DFT results

HSE06 predicts that CaBe<sub>2</sub>N<sub>2</sub> (space group I4/mcm) has a computed direct band gap of 2.49 eV.

HSE06 gives Ac<sub>2</sub>ScN<sub>3</sub> (space group C2/c) a computed direct band gap of 2.65 eV and a computed band gap in the presence of spin-orbit coupling of 2.54 eV.

r2SCAN predicts that alpha-tin monoxide has a computed direct band gap of 2.36 eV. Measurements on SnO (P4/nmm) find a smallest direct gap of 2.27 eV.

HSE06 predicts that Rb<sub>3</sub>Sc<sub>3</sub>Po<sub>2</sub>Se<sub>4</sub> (space group C2/m) has a computed direct band gap of 2.44 eV and a computed band gap in the presence of spin-orbit coupling of 1.42 eV.

HSE06 predicts that Li<sub>2</sub>GaBS<sub>4</sub> (space group I-4) has a computed direct band gap of 4.04 eV, a computed band gap in the presence of spin-orbit coupling of 4.03 eV, a crystallographic density D<sub>x</sub> of 2.66 g/cm³ and an energy above the lowest-energy combination of other phases of 19 meV per atom.

HSE06 predicts that Sr<sub>2</sub>CeOsO<sub>6</sub> (space group P2<sub>1</sub>/c) has a computed direct band gap of 1.36 eV.

HSE06 gives ordered Ge<sub>0.375</sub>Si<sub>0.625</sub> (space group P-3m1) a computed direct band gap of 0.92 eV and a computed band gap in the presence of spin-orbit coupling of 0.37 eV.

HSE06 gives palladium dioxide (PdO<sub>2</sub>) (space group Pnnm) a computed direct band gap of 2.25 eV.

r2SCAN0 gives magnesium oxide (MgO) (space group I-43m) a computed direct band gap of 6.46 eV and a crystallographic density D<sub>x</sub> of 3.64 g/cm³. When MgO (Fm-3m) is measured, the band gap is 7.8 eV (direct) and the density is 3.58 g/cm³ (Irtran 5).

HSE06 gives ordered In<sub>0.5</sub>Ga<sub>0.5</sub>Te (space group P2/m) a computed direct band gap of 1.80 eV.

HSE06 gives Ba<sub>6</sub>Mg<sub>2</sub>Sb<sub>2</sub>Te<sub>5</sub> (space group R-3m) a computed direct band gap of 2.11 eV and a computed band gap in the presence of spin-orbit coupling of 1.40 eV.

r2SCAN predicts that Tl<sub>2</sub>In<sub>3</sub>Re<sub>5</sub>O<sub>20</sub> (space group C2/m) has a computed direct band gap of 2.69 eV.

r2SCAN+rVV10 predicts that Sn<sub>4</sub>SF<sub>6</sub> (space group R3) has a computed direct band gap of 2.94 eV.

HSE06 predicts that yttrium arsenate (YAsO<sub>4</sub>) (space group P4/nbm) has a computed direct band gap of 5.54 eV.

HSE06 predicts that Cs3Rb2AgP2 (space group P63/mmc) has a computed direct band gap of 1.14 eV and a computed band gap in the presence of spin-orbit coupling of 0.79 eV.

r2SCAN+rVV10 predicts that Tl<sub>2</sub>HfO<sub>3</sub> (space group P-3) has a computed direct band gap of 2.50 eV.